- ruthenium aluminide (RuAl) [Pm-3m, #221], Al-rich by 0.2 at.%: r2SCAN + transition-state theory with r2SCAN vibrations (remark: this method missed its lab check on diffusion in compounds; uses lower magnetic states in which it wasn't relaxed; a lower path may exist) activation energy for net-transport (not tracer) diffusion of Ru at 300 °C 3.12 eV, base-10 logarithm of the net-transport diffusion coefficient of ruthenium, as distinct from its tracer value, in cm²/s at 100 °C -45.2, base-10 logarithm of the net-transport diffusion coefficient of ruthenium, as distinct from its tracer value, in cm²/s at 300 °C -30.5, base-10 logarithm of the net-transport diffusion coefficient of ruthenium, as distinct from its tracer value, in cm²/s at 400 °C -26.4, D_0 of Ru for net transport (not tracer diffusion) 0.0008 cm²/s, activation volume for net-transport (non-tracer) diffusion of Ru 1.01 atomic volumes